Simulation summary

- amorphous In-Ga-Zn oxide (In:Ga:Zn = 2:1:3), O atom (bonded to 1 In and 3 Zn at 1.93 to 2.17 Å), defect-free, quenched sample 4: r2SCAN with semicore states (remark: such values missed their lab check; a learned potential made the glass) C_Q(¹⁷O) -1.24 MHz
- adsorbate-free Ge(100) with buckled Ge-Ge dimers in a p(2×2) arrangement, surface Ge atom (bonded to 3 Ge, and to Pt of the adsorbate; 0.2 Å below the adsorbate-free surface's top heavy atom; one of 2 alike) beside intact adsorbed Pt(MeCp)Me3, 0.78 nm⁻² coverage: HSE06 ΔSCF on r2SCAN+rVV10 geometries (remark: its lab check passed, but had no case like this; partly dissociated, with a bond stretched by over 18%; a 3p hole stands in for the 3d one; at best metastable, as a reacted form is lower) binding energy Eb of the germanium 3d5/2 level with respect to the vacuum level of the surface without adsorbates (calibrated to one measured line) 33.24 eV, Ge 3d5/2 binding energy shift relative to the substrate peak -0.59 eV
- α-SiO2 (quartz) (10-10) with 7.6 vicinal Si–OH per nm², etch step (*O)3Si(OH) + H2O(g) + H2O(g) → (*O)2Si(OH)2 + *OH + H2O(g) (H2O breaking the Si-O back bond, with a second H2O as the proton's relay), 1.31 nm² slab model: transition-state theory on HSE06-D3(BJ)//r2SCAN+rVV10 with a ωB97M-V cluster correction (remark: r2SCAN+rVV10 missed its lab check on barriers; a lower path may exist; the products lie above the transition state) decadic logarithm of the barrier-crossing rate constant in s⁻¹ from the adsorbed state at 25 °C -28.4, decadic logarithm of the barrier-crossing rate constant in s⁻¹ from the adsorbed state at 250 °C -10.9, decadic logarithm of the barrier-crossing rate constant in s⁻¹ from the adsorbed state at 600 °C -1.6
- α-Al2O3 in R-3c, Te on O's site, net spin 0 μB at charge 0 and 1 μB at charge -1: hybrid DFT (HSE06) (remark: one charge is never the lowest (negative U); from an extrapolated curve; such values missed their lab check) E_rel (q = -1, from the q = 0 geometry) 2.70 eV
- GaF3 (01-12) with one GaF3 unit added, reaction GaBr3* → GaBr3(g) at the added Ga atom (originally bonded to 6 F), A = 2.01 nm² per surface cell: RPBE//r2SCAN+rVV10 (remark: not checked against measurements) desorption energy of the volatile etch product 0.20 eV
- polar o-ZrO2 with 6.25% of the cations replaced by Ce, (001) layer under equibiaxial strain of +3%, one Zr30Ce2O64 special quasi-random cell, domain-wall-free switching with interchange of spacer and polar sublayers: r2SCAN+rVV10 (remark: this method missed its lab check; the path passes a structure below both polar states; real films switch at far lower fields) intrinsic coercive field from the maximum slope of the switching path, forward 27.7 MV/cm, intrinsic switching field from the maximum slope of the energy path, backward 26.7 MV/cm
- InAs (F-43m) with Pb on 6.25% of the In sites (1.1×10²¹ cm⁻³), periodic array of neutral dopants, at the undoped r2SCAN+rVV10 lattice, no spin-orbit coupling: DFT (r2SCAN) (remark: not checked against measurements; its carriers are neither clearly free nor bound) magnetic moment per impurity atom 0.52 μB, local spin moment m_Pb 0.06 μB, mag. moment on the atoms bonded to Pb 0.19 μB
- hydroxylated hexagonal La2O3(0001) with a surface OH concentration of 10.0 × 10¹⁴ cm⁻², surface O atom (bonded to 3 La, and to Hf of the adsorbate; 0.7 Å below the adsorbate-free surface's top heavy atom) beside intact adsorbed HfCl4, 0.83 nm⁻² coverage: r2SCAN ΔSCF on r2SCAN+rVV10 geometries (remark: its lab check passed, but had no case like this; one of several forms of this termination; the surface is metastable, as it has a lower form; the substrate's O line converged slowly; a bond of the surface opens) initial-state contribution to the O 1s core-level shift relative to the substrate peak 0.81 eV
- hydroxylated monoclinic HfO2 (001) with a bridging OH density of 7.6 nm⁻², reaction O-H* + O-Mg(C5H5)* → (O)2Mg* + CpH (later ligand exchange; following O-H* + MgCp2 → O-Mg(C5H5)* + CpH; the grafted Mg is bonded to two O and one OH of the surface), lateral cell size 1.06 nm²: r2SCAN+rVV10 saddle-point distance R(H···C) of the bond formed in the reaction 1.26 Å, TS bond length of the scissile O-H bond 1.44 Å, Mg-C distance at the transition state (a bond that the reaction breaks, shortest of 5) 2.38 Å, Mg-C distance at the transition state (a bond that the reaction breaks, longest of 5) 2.90 Å, lower bound on the imaginary frequency of the transition state 621 cm^-1
- cuprite Cu2O, argon at an interstitial site, minimum-energy geometry along the jump path: DFT (PBEsol) (remark: depends on the cell's size; not checked against measurements) minimum principal component of the elastic dipole tensor for q = 0 (positive = expansive) 14.0 eV, intermediate eigenvalue of the elastic dipole tensor in charge state 0 (positive for lattice expansion) 15.4 eV, elastic dipole tensor, max. principal value (q = 0, > 0 for expansion) 16.7 eV
- rutile GeO2 in P4_2/mnm, vanadium at the germanium position, charge -1, spin 1, about D2h symmetry, nucleus: Ge with 6 O at 1.84 to 1.93 Å, 2.87 Å from the atom with the most spin, mean of 2 alike: r2SCAN on HSE06 geometries nuclear quadrupole coupling constant CQ of ⁷³Ge -23.5 MHz, ∫(ρ↑ − ρ↓) dV over the atom's Voronoi cell 0.010 electrons
- reaction MoCp2Cl2* → MoCpCl2* + (Cp)* on Mo(110) precovered with 9.1 CO per nm², lateral cell area: 1.75 nm²: harmonic transition-state theory on r2SCAN+rVV10//rev-vdW-DF2 (remark: the same calculation in rev-vdW-DF2 missed its lab check on clean surfaces' barriers; an adsorbed state may be short-lived; the barrier may be far too high, as the path may not begin at the reactant's lowest pose; no saddle, and the path may rise further; may be too fast, as any rise to the separated fragments isn't counted) log10 k_fwd (s⁻¹) at 200 °C 3.4, log10 k_fwd (s⁻¹) at 300 °C 5.3, log10 k_fwd (s⁻¹) at 400 °C 6.7
- Mg3CdTe4 in P-43m, Ge on Te's site, an ordered alloy: hybrid DFT (HSE06) full width at half maximum of the emission band at 300 K for hole capture at charge -1 0.40 eV
- gallium-doped ZrO2 in the polar Pca2_1 phase, Ga on 6.25% of cation sites with compensating V_O on 1.56% of O sites, coherent with the (001) plane of the polar phase at 0% biaxial strain, in its own most stable orientation, one SQS supercell (Zr30Ga2O63): r2SCAN+rVV10 (remark: not checked against measurements) energy relative to the polar o-phase (Pca2_1) film 0.0 meV per formula unit
- interstitial F at the coincidence interface of tetragonal MoSi2(110) with O-terminated α-quartz SiO2(0001), solute coverage 1 atom per 1.59 nm², 9:7 coincidence cell, 19° rotation, SiO2 strained 4.4% and 4%: RPBE (remark: not checked against measurements; an idealized interface, with no sites tried inside the SiO2; the partner has distorted) segregation energy at the most stable site, relative to an interstitial site in bulk MoSi2 (negative = favourable) -6.46 eV
- a single Co adatom at a B step (with a triangular microfacet) of Ti(0001): RPBE (remark: the same calculation in r2SCAN+rVV10 missed its lab check on barriers) activation energy for adatom hopping on the upper terrace 0.173 eV, hopping activation energy along the base of the step 0.114 eV, energy barrier for an adatom at the upper step edge to hop down to the lower terrace 1.345 eV, additional step-edge barrier for hopping down, taken as descent saddle energy minus terrace saddle energy 1.098 eV, step-edge exchange barrier for downward transport, referenced to the adatom at the upper edge 0.315 eV, ΔEES for the exchange mechanism, ETS(descent) − ETS(terrace) 0.067 eV
- dissociation of adsorbed Hf(NH3)Br2 into adsorbed Hf(NH3)Br and Br on the Hf/N-terminated HfN(100) surface: harmonic transition-state theory on r2SCAN+rVV10//rev-vdW-DF2 (remark: the same calculation in rev-vdW-DF2 missed its lab check on barriers; a lower minimum than the products' lies just after the saddle) log10 kb (s⁻¹ per site, unit coverages) at 300 °C 10.3
- amorphous Ga-Zn-O with Ga:Zn = 2:1, O atom (bonded to 3 Ga; 3.58 Å from the defect) at interstitial H (charge +1; as a hydroxyl; nearest metals Ga at 2.4 Å, Zn at 2.5 Å, Zn at 2.6 Å, Ga at 2.8 Å and Ga at 3.1 Å): LAK on r2SCAN geometries (remark: such values missed their lab check; a learned potential made the glass) C_Q(¹⁷O) 4.96 MHz
- lone Ti adatom on biaxially stretched single-layer WS2 (1.5% tensile strain): DFT (PBEsol) (remark: the same calculation in r2SCAN+rVV10 missed its lab check on barriers) hopping barrier along the easiest diffusion direction 0.653 eV
- metal-ferroelectric-metal stack of (111)-oriented Pca2_1 Hf0.5Zr0.5O2 and Ir(111) electrodes at zero bias, film thickness 10 cation planes, ordered cation arrangement, misfit strain taken up by fcc Ir, sharp interfaces, no domain walls, P measured from cubic fluorite and directed away from the interface at plane 1: r2SCAN+rVV10 (remark: not checked against measurements) average Bader charge of the cations in cation plane 7 2.67 e, average Bader charge of the cations in cation plane 8 2.67 e, average Bader charge of the cations in cation plane 9 2.67 e, average Bader charge of the cations in cation plane 10 2.55 e
- surface reaction Ir(acetylacetonate)* + O* → Ir* + CH3C(O)2CHC(CH3)O* on Ir(100), acac: acetylacetonate: r2SCAN+rVV10//rev-vdW-DF2 (remark: this method puts whole depositions too far uphill) reaction energy at infinite separation of the adsorbed species 0.44 eV
- H interstitial in an amorphous In-Si mixed oxide (In:Si = 5:1 by moles of metal), N = 155 atoms, sample 5, EF − E_CBM = 0, with respect to ½H2: HSE06 (relaxed in HSE06) (remark: a learned potential made the glass; the activation energy is too high, to judge by measurements on In-Ga-Zn oxides) formation plus migration energy for long-range diffusion, from the lowest-energy site, charge state +1 0.10 eV
- gas-phase oxidative addition NbCp(CO)3 + CH3OH → NbH(CH3O)Cp(CO)3: r2SCAN-D4//ωB97X-D3(BJ) (remark: the same calculation in ωB97M-V missed its lab check on transition metals' reaction enthalpies) molar reaction enthalpy ΔrH at T = 298 K -70.9 kJ/mol
- gaseous Ta(SH)4, name: tetrakis(sulfanyl)tantalum: binary-encounter-Bethe (BEB) theory on G0W0 levels//ωB97X-D3(BJ) (remark: not checked against measurements) electron-impact ionization rate constant (Maxwellian EEDF, Te = 2 eV) 1.1e-15 m³/s, electron-impact ionization rate constant (Maxwellian EEDF, Te = 3 eV) 7.6e-15 m³/s, electron-impact ionization rate constant (Maxwellian EEDF, Te = 5 eV) 4.3e-14 m³/s, electron-impact ionization rate constant (Maxwellian EEDF, Te = 10 eV) 1.9e-13 m³/s
- reaction of the AlN model cluster Al(OH)2(H2O)-NHAl(OH)2(H2O) with HF2⁻ and NH4⁺ in water that breaks the Al–N bond, pathway with the new ligand coordinating to the metal first, 3 additional explicit waters, preformed etchant complex at 1 mol/L: r2SCAN-D4/SMD//B3LYP-D4 (remark: this method missed its lab check; includes the metal's uptake of water; the metal may hold too few waters; forms with a further bridge, which can be much lower, were left out) Gibbs energy ΔG of the post-reactive complex relative to the reactants at infinite separation (25 °C) -127.5 kJ/mol
- NiSi2 in Fm-3m, vacancy-mediated migration of palladium, Si-substitutional, in a pair with V_Si, rich limits at Δμi = 0 or zero vacancy formation energy, whichever is reached first, without other compounds: RPBE on r2SCAN geometries (remark: the same calculation in r2SCAN missed its lab check; a lower, disordered structure isn't counted; may not be converged with the cell's size; diffusion in real samples may be far faster) activation energy of diffusion with equilibrium vacancies, Ni-rich 1.73 eV, activation energy of diffusion with equilibrium vacancies, Si-rich 2.20 eV
- reaction Br2* → 2 Br* on Mo/Si-terminated tetragonal MoSi2(110): harmonic transition-state theory on r2SCAN+rVV10//rev-vdW-DF2 (remark: the same calculation in rev-vdW-DF2 missed its lab check on barriers; no saddle, as the path falls straight to the products; a reactant or product has no intact minimum) log10 kb (s⁻¹ per site, unit coverages) at 300 °C -11.0
- strontium and silicon co-doped GaN, rocksalt phase, at 4.17% and 4.17% of the cation sites, respectively, cell and ions relaxed to zero stress, single Ga44Sr2Si2N48 SQS cell: r2SCAN+rVV10 volume per cation 19.26 Å3
- amorphous Si2N2O surface with 1.7 NH2/nm², 3.4 OH/nm² and 3.4 NH/nm², etch step (*NH)2(*O)Si(OH) + HF(g) → (*NH)2SiF(OH) + *OH (HF breaking the Si-O back bond), fourfold-coordinated Si, initially 1.62/1.66 Å from its O neighbors and 1.70/1.73 Å from its N neighbors, 1.66 Å bond dissociates, 1.18 nm² simulation cell: HSE06-D3(BJ)//r2SCAN+rVV10 (remark: one patch of a glass that a learned potential made; one site of one small amorphous model; the surface is metastable, as it has a lower form) calculated pre-reaction bandgap of the thin slab with surface states 5.19 eV, E_HOMO (slab, before reaction, vs. vacuum) -6.25 eV, lowest unoccupied orbital energy of the initial slab on the absolute vacuum scale -1.06 eV, calculated band gap of the thin slab at the transition state, including surface states 5.24 eV
- C in Fd-3m, Ge on C's site at the 30° Shockley partial, Burgers vector 1/6⟨112⟩, line along ⟨110⟩, glide plane (111), core structure: glide set, with its core atoms paired along the line, one defect per 10.1 Å of line: DFT (r2SCAN) dNN(Ge), bulk, q = 0 1.77 Å, Löwdin charge of Ge in the bulk, charge state 0 1.05 e, defect-induced volume change upon relaxation in the bulk, charge 0 11.0 Å3
- reaction NH* → H* + N* on Al/Cu-terminated θ-CuAl2(101): harmonic transition-state theory on r2SCAN+rVV10//rev-vdW-DF2 (remark: the same calculation in rev-vdW-DF2 missed its lab check on barriers; the surface itself rearranges) log10 kb (s⁻¹ per site, unit coverages) at 300 °C 0.5
- hydroxylated monoclinic ZrO2(001), with 7.5 bridging OH per nm², after replacing 0.9 OH per nm² by F, reaction OH(surface) + HF(g) → F(surface) + H2O(g), 1.07 nm² cell: RPBE//r2SCAN+rVV10 (remark: not checked against measurements) coverage-averaged reaction energy, 0 → this coverage -0.59 eV